Calculated properties

- amorphous Si65B20Mg15 oxynitride with 32% N: r²SCAN with HSE06's shift (remark: a learned potential made the glass) computed Tauc gap 5.54 eV, RI at 633 nm 1.676
- a-Hf0.63Al0.21La0.08Zr0.08Ox: r²SCAN with HSE06's shift (remark: a learned potential made the glass) computed Tauc gap 5.56 eV, RI at 633 nm 2.022
- a-Al0.66Mg0.22Zr0.12Ox: r²SCAN with HSE06's shift (remark: a learned potential made the glass) computed Tauc gap 5.70 eV, RI at 633 nm 1.748
- a-Te0.63In0.17Sb0.12Se0.08: r²SCAN with HSE06's shift (remark: a learned potential made the glass; this method failed a lab check: Tauc gap, between like materials) computed Tauc gap 0.650 eV
- amorphous Al71B29 oxide: r²SCAN with HSE06's shift (remark: a learned potential made the glass) computed Tauc gap 6.20 eV, RI at 633 nm 1.632
- a-Si0.37La0.35Hf0.17Ti0.11Ox: r²SCAN with HSE06's shift (remark: a learned potential made the glass) computed Tauc gap 4.93 eV, RI at 633 nm 1.886
- amorphous silicon barium oxynitride (Si0.92Ba0.08O1.083N0.558): r²SCAN with HSE06's shift (remark: a learned potential made the glass) computed Tauc gap 5.36 eV, RI at 633 nm 1.667
- a-Zr0.62Nb0.24Hf0.14Ox: r²SCAN with HSE06's shift (remark: a learned potential made the glass) computed Tauc gap 4.43 eV, RI at 633 nm 2.202